DFT results

According to mBJ, Cd4S2TeSe [Pm] (1 + 1 superlattice) has a hole mass (harmonic mean over directions) of 0.449 m_e.
According to DFT (r2SCAN), tetragonal SrS2 [I4/mmm] has a hole mass (harmonic mean over directions) of 0.889 m_e.
At the GLLB-SC level, cubic perovskite BaTiO3 (remark: doubtful) shows a hole mass (harmonic mean over directions) of 1.361 m_e.
According to DFT (r2SCAN), orthorhombic InAl3As2P2 [Pmm2] (2/2 SL) has a hole mass (harmonic mean over directions) of 0.284 m_e.
At the DFT-PBE level, cubic perovskite MgRbF3 (remark: doubtful) shows a hole mass (harmonic mean over directions) of 2.646 m_e.
At the DFT-PBE level, rhombohedral Pb3CdS4 [R-3m] shows a hole mass (harmonic mean over directions) of 0.288 m_e.
According to DFT (r2SCAN), trigonal ScInN2 [P3m1] (4/4 SL) has a hole mass (harmonic mean over directions) of 0.993 m_e.
According to GLLB-SC, ferroelectric LiNbO3 [R3c] (remark: doubtful) has a hole mass (harmonic mean over directions) of 2.296 m_e.
According to DFT (LDA), tetragonal PbSnF2I2 [P4mm] has a hole mass (harmonic mean over directions) of 0.657 m_e.
At the RPBE level, tetragonal HfSnGeSiO8 [I-4] (1/1 SL) (remark: doubtful) shows a hole mass (harmonic mean over directions) of 1.410 m_e.
According to DFT-PBEsol, monoclinic InGaAl2AsP2Sb [Pm] (2/2 SL) (remark: doubtful: the gap is so narrow that the bands may be inverted) has a hole mass (harmonic mean over directions) of 0.159 m_e.
According to PBE+D3(BJ), trigonal ZrSnSSe3 [P3m1] (2/2 SL) (remark: doubtful: the gap is so narrow that the bands may be inverted) has a hole mass (harmonic mean over directions) of 0.273 m_e.